Calculated properties

RPBE ΔSCF on r2SCAN+rVV10 geometries predicts that a surface Mo atom (bonded to H, O and 10 Mo, and to S of the adsorbate; 1.1 Å below the adsorbate-free surface's top heavy atom) beside reacted HexSH (split into C6H13S (on Mo) and H (on Mo)) on (110) surface of molybdenum with a 2×1 superstructure of oxygen in threefold hollows at half-monolayer coverage (coverage 0.89 per nm²) (remark: its lab check passed, but had no case like this; other products may be lower) has a Mo 3d5/2 BE (vs. EF, one-point calibration to experiment) of 228.11 eV and a ΔBE(Mo 3d5/2) vs. the substrate peak of 0.21 eV.